Calculated properties

Calculations on the reaction [C2H5S2]* + MoO2Cl2 → Cl* + [C2H5S2]MoO2Cl at a full inhibitor layer of 1,2-ethanedithiol (bound by ethanedithiol + OH* → C2H5S2* + H2O; 2.7 per nm²), less one molecule per cell, on amorphous Al2O3 surface with an OH density of 7.2 nm⁻² (surface cell area 1.11 nm², p = 10 Pa) with transition-state theory on HSE06-D3(BJ)//r2SCAN+rVV10 (remark: not checked against measurements; one patch of a glass that a learned potential made; the slab has a lower form; with estimated vibrations) yield a log10 of the net rate per site in s⁻¹, ignoring competing reactions (250 °C) of 4.2, a log10 of the net rate per site in s⁻¹, ignoring competing reactions (400 °C) of 4.1 and a log10 of the net rate per site in s⁻¹, ignoring competing reactions (550 °C) of 3.5.
With r2SCAN+rVV10, we obtain for HfCl4 adsorbed on a full inhibitor layer of trimethoxy(propyl)silane (bound by Si(nPr)(OMe)3 + H* → SiC5H13O2* + CH4O; 2.0 per nm²), less one molecule per cell, on amorphous TiO2 surface with an OH density of 4.1 nm⁻² (in-plane cell area 1.46 nm²) (remark: one patch of a glass that a learned potential made) a shortest distance from the molecule's Cl to the surface's Ti of 2.58 Å, a shortest distance from the molecule's Hf to the surface's O of 2.15 Å, a height of the precursor's Hf above the undisturbed layer's top heavy atom of -1.5 Å and a net Bader charge of the adsorbed molecule of -0.06 e.
With HSE06 ΔSCF on r2SCAN+rVV10 geometries, we obtain for a Mo atom (bonded to 4 N) of gaseous tetrakis(dimethylamido)molybdenum (Mo(NMe2)4) (isolated-molecule calculation) (remark: its lab check passed, but lacked some of these elements; less sure for a transition metal in a compound) a core-level Mo 3d5/2 binding-energy shift (relative to Mo bonded to 6 C in gaseous hexacarbonylmolybdenum) of -0.82 eV.
With r2SCAN-D4/SMD//B3LYP-D4, we obtain for the Si-N bond-breaking reaction in wet etching of silicon nitride by aqueous HF plus H3O⁺ (cluster model Si(NH2)F2-NHSiH3) (3 extra explicit H2O, [preassociated etchant] = 1 M, associative mechanism) (remark: this method missed its lab check; the change with temperature is unreliable; probably overstates the barrier, as another protonated group would leave first; ωB97M-V's Si-N barriers are far below those from measured etch rates) a log10 of the Eyring rate per bond in s⁻¹ (80 °C, 1 mol/L of preassociated etchant) of 6.0.
Calculations on Sb on Si's site in 3C-SiC (F-43m) (charge +1, no free-carrier scattering, 1e20 defects/cm³) with PBEsol (partly with r2SCAN force constants) + T-matrix and Boltzmann transport (remark: the same calculation in r2SCAN missed its lab check on dopants that give free carriers; the defect's scattering is probably a little low; from a small supercell, whose images affect the defect strongly) yield a mean phonon-defect scattering rate (2 THz) of 1.3 ns⁻¹, a mean phonon-defect scattering rate (3 THz) of 13 ns⁻¹, a mean phonon-defect scattering rate (4 THz) of 160 ns⁻¹, a mean phonon-defect scattering rate (6 THz) of 150 ns⁻¹, a mean phonon-defect scattering rate (8 THz) of 75 ns⁻¹ and a mean phonon-defect scattering rate (12 THz) of 60 ns⁻¹.
With r2SCAN ΔSCF on r2SCAN+rVV10 geometries, we obtain for a surface Si atom (bonded to 3 Co and 3 Si, and to Cl and Ta of the adsorbate; level with the adsorbate-free surface's top heavy atom; one of 2 alike) beside intact adsorbed TaCl5 on Si-terminated bare CoSi2(111) surface (outermost trilayer Si-Co-Si) (adsorption density 0.91 nm⁻²) (remark: its lab check passed, but had no case like this; at best metastable, as a reacted form is lower) a core-level Si 2p3/2 binding energy (from the Fermi level, calibrated to one measured line) of 99.61 eV, a core-level Si 2p3/2 binding-energy shift (relative to the substrate's own line) of 0.23 eV, an initial-state part of the Si 2p3/2 shift (relative to the substrate's own line) of 0.25 eV and a final-state (screening) part of the Si 2p3/2 shift (relative to the substrate's own line) of -0.02 eV.
With r2SCAN+rVV10, we obtain for Mo(CO)6 adsorbed on bare NiAl(110) (coverage 1.08 per nm², intact) (remark: at best metastable, as a reacted form is lower in r2SCAN+rVV10) a net Bader charge on the adsorbate of -1.44 e and a work function change on adsorption of -0.09 eV.
Calculations on TiO2 in the anatase structure with 1 interstitial Mg accompanying 1 Mg-for-Ti substitution per 8 formula units (lowest in energy of the arrangements tried, cell shape and volume relaxed, space group P1, parent anatase cell axes with a ≤ b) with PBEsol on r2SCAN+rVV10 geometries (remark: not checked against measurements) yield a mean Born effective charge of O along a of -2.94 e, a mean Born effective charge of O along b of -2.78 e and a mean Born effective charge of O along c of -2.62 e.
Calculations on the dissociation of adsorbed CH3CHCH3 into adsorbed CH3CCH3 and H on the Co/Si-terminated CoSi(100) surface with rev-vdW-DF2 (remark: not checked against measurements) yield a reaction energy (each species adsorbed separately) of 0.29 eV.
With HSE06 ΔSCF on r2SCAN geometries, we obtain for an O atom (neighbours Zn at 1.94 Å (which has 4 O), In at 2.07 Å (5 O), In at 2.11 Å (5 O); 2.54 Å from the defect) at interstitial H (charge -1; as H on metal; nearest metals Ga at 1.6 Å, In at 2.2 Å, Zn at 2.5 Å, In at 3.4 Å and Ga at 3.5 Å) in a-InGaZnO (In:Ga:Zn = 1:1:4) (remark: not checked against measurements; a learned potential made the glass; usually not the lowest form at this charge; includes a lasting rearrangement of the glass; without the cell's charged background, about 0.2 eV higher per unit of positive charge) a core-level O 1s binding-energy shift (relative to its element's mean in the defect-free film) of -0.58 eV.
Calculations on silicon (Fd-3m) (pulled along [100] under a steady isostatic pressure of 8 GPa, otherwise free to deform, stress and strain zeroed after pressurization) with DFT-r2SCAN (remark: past the first instability in r2SCAN) yield a transverse strain (perpendicular to the load and to [010], at 22.5% tensile strain) of -5.4 %, a transverse strain (perpendicular to the load and to [010], at 23.8% tensile strain) of -6.1 %, a transverse strain (perpendicular to the load and to [010], at 25% tensile strain) of -6.7 %, a transverse strain (perpendicular to the load and to [010], at 26.2% tensile strain) of -7.6 % and a transverse strain (perpendicular to the load and to [010], at 27.5% tensile strain) of -8.5 %.
With HSE06 on r2SCAN+rVV10 geometries, we obtain for Pca21-phase HfO2 with tin on 6.25% of its cation sites and charge-uncompensated vacancies on 3.12% of its O sites (stress-free boundary conditions, one quasirandom Hf30Sn2O62 simulation cell, whole-cell polarization switching that swaps polar and spacer layers) (remark: another path to the same state is lower) a calculated band gap (at the transition state) of 4.06 eV.
With LAK with a full core hole on r2SCAN geometries, we obtain for an O atom (of a hydroxyl; neighbours In at 2.20 Å (which has 6 O), In at 2.27 Å (6 O), In at 2.37 Å (5 O); H at 0.977 Å; 0.98 Å from the defect) at interstitial H (charge +1; as a hydroxyl; nearest metals In at 2.5 Å, In at 2.7 Å, In at 2.7 Å, In at 2.9 Å and In at 3.2 Å) in amorphous In-Ga mixed oxide with a molar In-to-Ga ratio of 3:1 (remark: such values missed their lab check; a learned potential made the glass) a shift of the onset of the O K-edge absorption (relative to the same atom without the defect) of 2.40 eV and a shift of the centroid of the O K-edge absorption (relative to the same atom without the defect) of 1.04 eV.
With rev-vdW-DF2, we obtain for an ordered monolayer of the carboxylic acid C5H10O2 (R-COOH → RCOO* + ½ H2, R = butyl) on unmodified cobalt (0001) (1-molecule cell, 4.76 molecules/nm²) (remark: this kind of calculation missed its lab check; such tilts were far too large) a tilt of the tails from the surface normal of 38 degrees.
With LAK + Landauer transport, we obtain for Ni at the Σ5 [001] symmetric tilt grain boundary with (210) boundary plane in fcc Cu (occupying Cu lattice sites, 1.17 solutes per nm²) (remark: the same calculation in r2SCAN missed its lab check on pure metals' clean boundaries; the solute hardly binds there; the solute's site lies off the boundary plane; may not be converged) a specific resistance added to the clean boundary's of 0.016 fΩ m², a specific resistance of 0.162 fΩ m², a mean electron reflection probability of 15.7 % and a Landauer conductance per area of 0.9724 ×10¹⁵ S/m².
With DFT-r2SCAN, we obtain for F on O's site next to a vacancy of O in β-Ga2O3 (C2/m) (in the lowest form on its migration path) (remark: the pair may not be bound; a rival form or path lies close; not checked against measurements) a relaxation volume (charge +3, Fermi level at the valence band top) of 6.8 Å³ and a relaxation volume (charge +3, Fermi level at the conduction band bottom) of 28.5 Å³.
With ωB97M-V//ωB97X-D3(BJ), we obtain for the gas-phase dissociative ionization e⁻ + TiF2(NMe2)2 → TiF(NMe2)2 + F⁺ + 2 e⁻ (remark: not checked against measurements) a thermochemical threshold energy at 0 K of 23.41 eV.
Calculations on wurtzite AlN with Y on 8.33% of the cation sites ((0001) film at +1% biaxial strain, one quasi-random Al44Y4N48 cell) with r2SCAN+rVV10 yield a volume per cation site of 22.07 Å³, a c/a ratio of 1.559, a mean internal parameter u of 0.3879 and a mean in-plane stress (positive if tensile) of 4.0 GPa.
Calculations on the Si adatom on Ni/Si-terminated fluorite NiSi2(331) (ideal bulk truncation, energetically most favorable termination) with PBEsol + transition-state theory with r2SCAN vibrations (remark: the same calculation in r2SCAN missed its lab check on pure metals' adatoms; this ideal face wouldn't be stable in equilibrium) yield a log10 of the defect's own diffusion coefficient in cm²/s at 300 °C (across [-110]) of -7.7.
With r2SCAN+rVV10, we obtain for a Ti atom (in Cl3Ti; bonded to 3 Cl, and to 3 Si and 4 Ni of the surface) of reacted TiCl4 (split into Cl3Ti (on Ni and Si) and Cl (on Si)) on bare, unpassivated NiSi(010) (space group No. 62, Pnma setting, b shortest) (adsorption density 0.89 nm⁻²) (remark: the thin slab distorts; the surface is metastable, as it has a lower form; other products may be lower) a shortest bond length Ti-Cl of 2.32 Å, a longest bond length Ti-Cl of 2.56 Å, a shortest bond length Ti-Si (to the surface) of 2.52 Å, a longest bond length Ti-Si (to the surface) of 2.87 Å, a shortest bond length Ti-Ni (to the surface) of 2.70 Å and a longest bond length Ti-Ni (to the surface) of 2.86 Å.
With ωB97X-D3(BJ), we obtain for the gas-phase ligand-exchange TS for SiF4 + Al(CH3)2Cl → SiClF3 + Al(CH3)2F (S = 0 pathway, step 2 of 2) a Al-F distance (bond that the reaction forms) of 1.71 Å and a Al-F Mayer bond order (bond that the reaction forms) of 0.85.
With r2SCAN+rVV10, we obtain for SiH2 adsorbed on α-cristobalite SiO2(101) with 2.4 OSiMe3 and 2.4 OH per nm² (coverage 0.61 per nm², intact) (remark: not checked against measurements; distant slab atoms move, so it may depend on the cell's size; one of several forms of this termination; at best metastable, as a reacted form is lower in r2SCAN+rVV10) an adsorption energy (negative if bound) of -1.14 eV.
Calculations on peracetic acid (PAA) oxidation of the Si–Si bond of the Si model cluster Si(SiH3)(OH)2–SiH3 in aqueous solution (alternative path (not the lowest found) via multi-step oxidation, 3 extra explicit waters, 1 M etchant) with ωB97M-V/SMD//B3LYP-D4 (remark: this method missed its lab check; rough, as a constrained structure stands in for a saddle) yield a Gibbs energy barrier at 25 °C (largest rise from the reactants or any minimum reached first) of 81.9 kJ/mol.
With DFT-PBEsol, we obtain for SrTiO3 perovskite ((110) film clamped to the lattice of BaSnO3, space group Cc, pseudocubic axes a ≤ b, single domain at 0 K and fixed strain) (remark: the same calculation in r2SCAN+rVV10 missed its lab check; the cell is polar, so this may be a frozen ferroelectric's response; omits the quantum motion that keeps real SrTiO3 non-polar) a lowest principal static permittivity of 22.4, a middle principal static permittivity of 38.2 and a highest principal static permittivity of 63.2.
Calculations on the elementary step Rh(CH2CHCH2)2* + * → Rh(CH2CHCH2)(CH2CHCH)* + H* on Rh(211) with harmonic transition-state theory on rev-vdW-DF2 (remark: this method missed its lab check on barriers) yield a log10 of the forward rate constant in s⁻¹ (200 °C) of 8.4, a log10 of the forward rate constant in s⁻¹ (300 °C) of 9.3, a log10 of the forward rate constant in s⁻¹ (400 °C) of 9.9 and a log10 of the backward rate constant in s⁻¹ (300 °C, per site at unit coverages) of 5.4.
Calculations on the gas-phase abstraction Ir(acac)(cod) + OH → Ir(cyclo[CH2CH2CHCHCH2CHCHCH])(acac) + H2O (acac: acetylacetonate, cod: 1,5-cyclooctadiene) with PBE0-D3(BJ)//ωB97X-D3(BJ) (remark: the same calculation in ωB97M-V missed its lab check on transition metals' reaction enthalpies) yield a reaction enthalpy at 298 K of -111.2 kJ/mol.
With r2SCAN ΔSCF on HSE06 geometries, we obtain for a Ga atom (bonded to 4 N at 1.95 to 1.97 Å; 1.6 Å into the Al0.25Ga0.75N from the interface at the N face (000-1) of Al0.25Ga0.75N) in a stack of Al2O3 on Al0.25Ga0.75N(0001) (remark: atoms' shifts narrowly missed their lab check; one small model of the interface; the glass has partly ordered) a core-level Ga 2p binding-energy shift (relative to the mean line inside the Al0.25Ga0.75N) of 0.06 eV.
With r2SCAN-D4//ωB97X-D3(BJ), we obtain for the gas-phase reaction CH3CH2SH + Si(O)(OSiH3)3 → CH2CH2SH + Si(OH)(OSiH3)3 (second reactant: a molecular model of a non-bridging oxygen, which is an Si-O radical; surface modeled: silica) (remark: not checked against measurements) an activation enthalpy at 298 K (from separated reactants, doublet path) of -36.8 kJ/mol.
With PBEsol (partly with r2SCAN force constants) + T-matrix and Boltzmann transport, we obtain for Si(P) in zinc-blende indium(III) phosphide (-1 charge state, excluding phonon scattering by free carriers) (remark: the same calculation in r2SCAN missed its lab check on dopants that give free carriers; the defect's scattering is probably a little low; the change in the bonds probably reaches beyond the atoms calculated) a threshold defect concentration (lowering the lattice thermal conductivity at 300 K by 10%) of 2.8e+19 cm⁻³ and a threshold defect concentration (lowering the lattice thermal conductivity at 300 K by 50%) of 4.9e+20 cm⁻³.
With r2SCAN+rVV10, we obtain for C on As's site in monoclinic As2Se3 (P21/c) (on the 4e site with 3 Se neighbours at a mean 2.42 Å) a unpaired electrons (charge +1) of 0.0, a unpaired electrons (charge 0) of 1, a unpaired electrons (charge -1) of 0.0 and a local moment on the C atom (charge 0, in its PAW sphere) of 0.31 μB.
With DFT-r2SCAN, we obtain for a free-standing [0001] NW (diameter 0.49 nm) of ruthenium metal (P63/mmc) (periodic cell containing 6 atoms) (remark: magnetic here, unlike the bulk, perhaps spuriously) a density of states at the Fermi level of 0.813 states/(eV atom).
With transition-state theory on optB88-vdW//r2SCAN+rVV10, we obtain for bis(ethylcyclopentadienyl)ruthenium adsorbed on a-Si2N2O with NH2, OH and NH surface densities of 1.7, 3.4 and 3.4 nm⁻² (surface cell area 1.18 nm², p = 10 Pa) (remark: not checked against measurements; one patch of a glass that a learned potential made; the slab has a lower form) a log10 of the equilibrium fractional coverage by the intact molecule, ignoring reactions (250 °C) of -3.5.